Crystal & Space group & Theory & Energy of mixing from Co3MgC and Ni3MgC in the Pm-3m structure [meV/atom] & Poisson's ratio (Hill average) & Longitudinal speed of sound in a polycrystal [km/s] & Transverse speed of sound in a polycrystal [km/s] & Elastic Debye temperature [K] \\
\hline
CoNi5Mg2C2 & I4/mmm & GGA-PBEsol & 0.015 & 0.333 & 6.643 & 3.321 & 503.7 \\